{"formula": "HfCu2Si2", "sg": "I4/mmm", "case": "(100) surface, 5.5 Å film", "xc": "PBEsol", "remark": "doubtful", "mean density of states in a window of roughly ±0.2 eV centred on EF [states/eV per atom]": 0.298}
{"formula": "IrB3", "sg": "P63/mmc", "case": "(11-20) surface, 4.4 Å film", "xc": "r2SCAN", "mean density of states in a window of roughly ±0.2 eV centred on EF [states/eV per atom]": 0.440}
{"formula": "tetragonal Zr₄FeGa", "sg": "P4/mcc, #124", "xc": "rMS-RPBEl", "mean density of states in a window of roughly ±0.4 eV centred on EF [states/eV per atom]": 1.157}
{"formula": "orthorhombic Sc₅Rh₆Ga", "sg": "Immm, #71", "case": "(001)-oriented surface, 6.7 Å film", "xc": "GAM", "remark": "doubtful: it includes the strain energy of another functional's geometry", "surface energy per unit area [J m⁻²]": 1.8}
{"formula": "Ca2AsH", "sg": "P4/nmm", "case": "(001) surface, 8.1 Å film", "xc": "HSE06", "theoretical electronic band gap [eV]": 2.1}
{"formula": "monoclinic SrCa₅SSe₃Te₂", "sg": "Cm, #8", "xc": "r2SCAN", "directionally averaged hole effective mass (harmonic mean) [m0]": 0.430, "alloy formation enthalpy from the C2/m parent compounds Ca₆SSe₃Te₂ and Sr₆SSe₃Te₂ [meV per atom]": 13.69}
{"formula": "cubic Fr₂ScInBr₆", "sg": "Fm3̄m, #225", "xc": "HSE06", "theoretical maximum bandgap in the neighbourhood of the Fermi energy [eV]": 3.473, "theoretical energy gap between occupied and unoccupied states [eV]": 3.473}
{"formula": "L12 VPd₃", "case": "platinum atom occupying a palladium lattice site (Pt_Pd), 1 in 24", "xc": "r2SCAN", "lattice parameter a [Å]": 3.877, "doped-site bond distance d_avg, averaged over the 12 nearest neighbours [Å]": 2.741, "atomic volume change ΔΩ/Ω0 [%]": 0.039}